Crystal, Symmetry, Theory, E(VB) − E(VB−1) [eV]
Rb3Ac2ScS6, C2/m, r2SCAN+rVV10, 0.00
Pb2B2S5, P4_12_12, DFT (r2SCAN), 0.00
Li3LuAs2, P-3m1, DFT (r2SCAN), 0.27
Na3Al(HPO4)(PO4)(OH), C2/m, DFT (r2SCAN), 0.15